Computed values

We ran r2SCAN+SOC on Br substituting for Se in Sc5PSe4 [I4/m] (1 in 12) and found that its N(E) within ~0.4 eV of E<sub>F</sub> is 0.479 states/eV per atom.
When the IrF<sub>4</sub> (100) surface [Fdd2] (d<sub>slab</sub> = 11.7 Å) is calculated with HISS, the calculated band gap E<sub>g</sub> is 1.04 eV.
When AuAg [P-6m2] is calculated with PET-MAD-S 1.6 (machine-learned potential), the average volume per atom is 17.6 Å3/atom.
When MgInGaO4 [Imma] is calculated with DFT-HSE06, the calculated widest band gap in the vicinity of the Fermi level is 3.647 eV and the calculated electronic gap between occupied and empty levels is 3.647 eV.
When RuOs<sub>2</sub>P<sub>12</sub> [P-1] is calculated with PET-OMAD-S (machine-learned potential), the average volume per atom is 15.4 Å3/atom.
We ran DFT-PBEsol on the MnFe (11-20) surface [P-6m2] (d<sub>slab</sub> = 4.9 Å) (remark: doubtful) and found that its N(E) within ~0.2 eV of E<sub>F</sub> is 1.334 states/eV per atom, its near-E<sub>F</sub> spin polarization is -25.73 % and its largest atomic spin magnetic moment is 2.748 μ_B.
We ran rev-vdW-DF2 on a neutral Se vacancy (site 1 of 4) in a sheet of Sn3GeS4Se4 (36-atom cell) and found that its calculated widest band gap in the vicinity of the Fermi level is 0.541 eV and its calculated electronic gap between occupied and empty levels is 0.541 eV.
When Au<sub>2</sub>Cu<sub>2</sub>Sn<sub>3</sub>Bi [P3m1] is calculated with r2SCAN+SOC (remark: doubtful: it includes the strain energy of another functional's geometry), the ΔE<sub>f</sub> is -0.03 eV per atom.
We ran HSE12s+SOC on the Mg<sub>2</sub>Cd<sub>2</sub>ZnS<sub>5</sub> (100) surface [Imm2] (d<sub>slab</sub> = 4.0 Å) (remark: doubtful: it includes the strain energy of another functional's geometry) and found that its γ<sub>surf</sub> is 0.43 J m⁻².
When a neutral Si-site vacancy (VSi) in Sn<sub>2</sub>Ge<sub>5</sub>Si [Cm] (supercell of 32 atoms) is calculated with DFT-r2SCAN, the mean outward displacement of first-shell atoms from the defect site is -0.390 Å and the maximum change in position of a host atom is 0.581 Å.
When a neutral Mn antisite on the Br site (MnBr) in K<sub>4</sub>MnBr<sub>6</sub> [R-3c] (supercell of 44 atoms) is calculated with DFT-HSE06, the maximum change in position of a host atom is 0.315 Å.
When an isolated sheet of UO<sub>2</sub>F<sub>2</sub> [R-3m] (number of layers: 1) is calculated with HSE06+D3(BJ), the calculated direct band gap is 5.101 eV and the hole effective mass (harmonic mean over directions) is 4.267 m_0.
When a neutral Al-site vacancy (VAl) (next to 6 Al, 3 W and 3 Zr) in Zr<sub>3</sub>W<sub>3</sub>Al<sub>2</sub>C<sub>4</sub> [P3m1] (supercell of 48 atoms) is calculated with DFT-PBEsol, the N(E) within ~0.4 eV of E<sub>F</sub> is 0.497 states/eV per atom.
We ran DFT-HSE06 on the SrRhAuGa<sub>2</sub> (110) surface [P4/nmm] (d<sub>slab</sub> = 4.4 Å) (remark: doubtful: it includes the strain energy of another functional's geometry) and found that its γ<sub>surf</sub> is 1.05 J m⁻².
We ran MACE-MPA-0 (machine-learned potential) on MgCu<sub>2</sub>SiTe<sub>3</sub>S [Pc] and found that its Voigt–Reuss–Hill shear modulus is 18.24 GPa, its Young's modulus (Voigt–Reuss–Hill average) is 48.77 GPa, its highest Γ-point phonon frequency of the simulation cell is 390.9 cm^-1, its energy of mixing ΔE<sub>mix</sub> (reference states: MgCu<sub>2</sub>SiS<sub>4</sub> and MgCu<sub>2</sub>SiTe<sub>4</sub>, both in space group Pmn21) is 23.13 meV/atom, its Poisson's ratio from the Hill-averaged bulk and shear moduli is 0.337 and its polycrystalline P-wave velocity is 3.966 km s⁻¹.
When the IrRhZn<sub>4</sub>Si<sub>2</sub> (11-20) surface [P-6m2] (d<sub>slab</sub> = 6.0 Å) is calculated with DFT-r2SCAN (remark: doubtful: the cell's symmetry or starting geometry may have kept it from a lower structure), the work function Φ is 4.80 eV.
When a neutral La vacancy in LaGe5 [Immm] (24-atom cell) is calculated with DFT-r2SCAN, the N(E) within ~0.4 eV of E<sub>F</sub> is 0.419 states/eV per atom.
We ran DFT-PBEsol on Co substituting for Fe (next to 4 Fe and 4 Ge) in Fe3Ge [Fm-3m] (1 in 24) and found that its substitutional energy is -0.16 eV.
We ran vdW-DF2 on a substitutional vanadium impurity at the Ca site in titanite-type CaGe<sub>2</sub>O<sub>5</sub> [C2/c] (1 out of 4) (remark: doubtful: it includes the strain energy of another functional's geometry) and found that its substitutional energy is 4.17 eV.
When a neutral Ge-on-Cd antisite in Na2CdGeO4 [I-4] (40-atom cell, from the pure elements) is calculated with DFT (LDA) (remark: doubtful: it includes the strain energy of another functional's geometry), the E<sub>form</sub> is 0.60 eV.
We ran DFT-r2SCAN on a neutral Cu-on-Ni antisite in V2NiCu [P4/mmm] (36-atom cell, from the pure elements) and found that its E<sub>form</sub> is 0.58 eV.
When a neutral Ir-site vacancy (VIr) in Hf<sub>3</sub>Ir<sub>2</sub>Au<sub>3</sub> [P-62m] (supercell of 24 atoms) is calculated with vdW-DF2, the N(E) within ~0.4 eV of E<sub>F</sub> is 0.596 states/eV per atom.
When NbWS<sub>3</sub>Se [P2<sub>1</sub>/m] is calculated with r2SCAN+D3(BJ), the mean interlayer distance is 6.207 Å.
When CoNi<sub>2</sub> [P-3m1] is calculated with PET-OMat-S (machine-learned potential) (remark: without LO-TO splitting), the ω<sub>max</sub>(Γ) is 270 cm^-1.